When the tetragonal P42/nmc phase of Hf$_{0.5}$Zr$_{0.5}$O$_2$ with La (6.25% of cation sites) and Y (6.25% of cation sites), charge-balanced by vacancies on 3.12% of the O sublattice (stress-free, one quasi-random Hf14Zr14La2Y2O62 cell) is calculated with r²SCAN+rVV10, the mean Born effective charge on La atoms is 4.22 e, the mean Born effective charge on Hf atoms is 5.23 e, the mean Born effective charge on Zr atoms is 5.36 e, the mean Born effective charge on Y atoms is 4.00 e and the mean Born effective charge on O atoms is -2.66 e.